rVV10 gives PtSe2 (R-3m, no. 166) (under an applied pressure of 1 GPa) (remark: without LO-TO splitting) a highest zone-center phonon of 213 cm⁻¹.

r2SCAN meta-GGA predicts that CaAgCl3 (P-31m) (remark: without LO-TO splitting) has a highest zone-center phonon of 240 cm⁻¹.